When vacancy-compensated Ba-doped Hf₀.₅Zr₀.₅O₂ (monoclinic, P21/c) with 3.12% Ba on cation sites and 1.56% vacancies on O sites (stress-free, one quasi-random Zr16Hf15BaO63 cell) is calculated with DFT (PBEsol) (remark: not checked against measurements), the ΔE relative to the polar Pca2_1 phase is -39.2 meV per formula unit. We ran DFT (PBEsol) on P42/nmc tetragonal HfO₂:(Ta,N), Ta on 6.25% of cation sites, N on 3.12% of anion sites (stress-free, one quasi-random Hf30Ta2O62N2 cell) (remark: the same calculation in r2SCAN+rVV10 missed its lab check; the tetragonal cell is distorted, and is tetragonal only on average) and found that its ΔE relative to the polar Pca2_1 phase is 62.5 meV per formula unit. When antipolar ZrO₂ (orthorhombic, Pbca, No. 61) with cation-site occupancies of 3.12% La and 3.12% Al and a compensating O-site vacancy fraction of 1.56% (stress-free, one quasi-random Zr30LaAlO63 cell) is calculated with r2SCAN+rVV10 (remark: not checked against measurements), the ΔE relative to the polar Pca2_1 phase is -16.9 meV per formula unit. We ran DFT (PBEsol) on In+Nb co-substituted HfO₂ with the tetragonal P42/nmc structure (cation-site fractions: 12.5% In, 12.5% Nb) (stress-free, one quasi-random Hf24In4Nb4O64 cell) (remark: the same calculation in r2SCAN+rVV10 missed its lab check; the tetragonal cell is distorted, and is tetragonal only on average) and found that its ΔE relative to the polar Pca2_1 phase is 46.1 meV per formula unit. When antipolar orthorhombic Pbca HfO₂ with a nickel cation fraction of 6.25% and a compensating oxygen-vacancy concentration of 3.12% of O sites (stress-free, one quasi-random Hf30Ni2O62 cell) is calculated with r2SCAN+rVV10 (remark: not checked against measurements), the ΔE relative to the polar Pca2_1 phase is -12.4 meV per formula unit. We ran DFT-LDA on antipolar orthorhombic HfO₂ (Pbca) with 12.5% of the cations replaced by V and 6.25% of the anions by N (stress-free, one quasi-random Hf28V4O60N4 cell) (remark: not checked against measurements) and found that its ΔE relative to the polar Pca2_1 phase is -0.6 meV per formula unit. We ran r2SCAN+rVV10 on Hf₀.₅Zr₀.₅O₂ in the tetragonal P42/nmc structure with Gd replacing 12.5% of the cations, charge-balanced by vacancies on 3.12% of the O sites (stress-free, one quasi-random Hf14Zr14Gd4O62 cell) (remark: this method missed its lab check; the tetragonal cell is distorted, and is tetragonal only on average; nearer to cubic than to tetragonal) and found that its ΔE relative to the polar Pca2_1 phase is -26.2 meV per formula unit. When tetragonal (P42/nmc) ZrO2 with Lu on 12.5% of the cation sites and Ta on 12.5% of the cation sites (stress-free, one quasi-random Zr24Lu4Ta4O64 cell) is calculated with r2SCAN+rVV10 (remark: this method missed its lab check), the ΔE relative to the polar Pca2_1 phase is 4.4 meV per formula unit. We ran r2SCAN+rVV10 on antipolar orthorhombic (Pbca) HfO2 with Ca on 3.12% of the cation sites, compensating vacancies on 1.56% of the O sites and uncompensated vacancies on 1.56% of the O sites (stress-free, one quasi-random Hf31CaO62 cell) (remark: not checked against measurements) and found that its ΔE relative to the polar Pca2_1 phase is -15.9 meV per formula unit. We ran r2SCAN meta-GGA on antipolar o-HfO₂ (Pbca) with Te substituted at 12.5% of the cation sites (stress-free, one quasi-random Hf28Te4O64 cell) (remark: not checked against measurements) and found that its ΔE relative to the polar Pca2_1 phase is 10.8 meV per formula unit. We ran r2SCAN meta-GGA on monoclinic (P21/c) Hf₀.₅Zr₀.₅O₂ with Al on 6.25% and Sc on 6.25% of cation sites and compensating vacancies on 3.12% of O sites (stress-free, one quasi-random Hf14Zr14Al2Sc2O62 cell) (remark: not checked against measurements; a more distorted form of the stress-free polar phase is lower) and found that its ΔE relative to the polar Pca2_1 phase is -54.5 meV per formula unit. We ran r2SCAN meta-GGA on monoclinic La:HfO₂ (space group P21/c) with 6.25% La on the cation sublattice, 1.56% compensating vacancies on the O sublattice and sequential dopant filling of adjacent cation layers perpendicular to the polar phase's c axis (stress-free, Hf30La2O63 cell) (remark: not checked against measurements) and found that its ΔE relative to the polar Pca2_1 phase is -30.6 meV per formula unit. We ran HSE06 on r2SCAN+rVV10 geometries on vacancy-compensated Co-doped ZrO₂ (monoclinic, P21/c) with 6.25% Co on cation sites and 3.12% vacancies on O sites (stress-free, one quasi-random Zr30Co2O62 cell) (remark: not checked against measurements) and found that its ΔE relative to the polar Pca2_1 phase is -66.5 meV per formula unit. We ran r2SCAN meta-GGA on tetragonal P42/nmc ZrO₂ with Ti substituting 18.8% of the cations (stress-free, one quasi-random Zr26Ti6O64 cell) (remark: the same calculation in r2SCAN+rVV10 missed its lab check; the tetragonal cell is distorted, and is tetragonal only on average) and found that its ΔE relative to the polar Pca2_1 phase is -2.9 meV per formula unit. We ran DFT (PBEsol) on tetragonal (P42/nmc) ZrO2 with Ga on 6.25% of the cation sites, Sc on 6.25% of the cation sites and compensating vacancies on 3.12% of the O sites (stress-free, one quasi-random Zr28Ga2Sc2O62 cell) (remark: the same calculation in r2SCAN+rVV10 missed its lab check; the polar phase is strongly distorted) and found that its ΔE relative to the polar Pca2_1 phase is -32.8 meV per formula unit. When monoclinic (P21/c) ZrO2 with Lu on 6.25% of the cation sites and Nb on 6.25% of the cation sites (stress-free, one quasi-random Zr28Lu2Nb2O64 cell) is calculated with r2SCAN meta-GGA (remark: not checked against measurements), the ΔE relative to the polar Pca2_1 phase is -46.1 meV per formula unit.